Computed values

crystal, symmetry, system, theory, result
delafossite AgAlO2, "R-3m, No. 166", "Cr-for-Ag substitution (Cr_Ag), 25% Cr doping", r²SCAN, lattice parameter along the a axis 2.878 Å; lattice parameter c 18.29 Å; mean dopant–neighbour distance over the 2 closest atoms 2.029 Å; volumetric strain based on volume per atom -0.686 %
V3Cu, Cmmm, "(010) surface, 7.8 Å film", HISS, calculated VBM–CBM gap 0.0 eV
(010) BaCuBiTe3 surface, "P21/m, No. 11", t_film = 8.8 Å, GGA-PBEsol, ionization energy 4.5 eV
TiMnRhGe, "F-43m, No. 216", -, GGA-PBEsol, frequency of the lowest Γ-point optical mode (negative values denote imaginary frequencies) 216.8 cm^-1